DFT results

Calculations on the band of the umbrella of CH3 bonded to O (3 modes per cell) at the reacting site after the step O-H* + Si(nPr)(OMe)3 → O-Si(OMe)3* + C3H8 on a-SiO2 with 4.1 surface OH sites per nm² (1.5 nm² cell) with r2SCAN+rVV10 (remark: such values missed their lab check in r2SCAN+rVV10; one small patch, and a learned potential made the glass; the product may have lower forms) yield an intensity-weighted harmonic frequency ΣI_iω_i/ΣI_i of 1471 1/cm and a harmonic wavenumber after deuteration (H → D) of 1109 1/cm.
With rev-vdW-DF2, we obtain for the band of the antisymmetric Si-C stretch of C bonded to four Si (mixed with the rock of SiH3 bonded to C; one mode per cell) at the reacting site after the step SiH4(g) → SiH3* + H* (at the two atoms of one dimer (bare Si and bare C)) on clean Si(001)-(2×1) surface (2.4 nm² cell) (remark: another conformer than in r2SCAN+rVV10; the product may have lower forms) an ω_harm of 698 1/cm.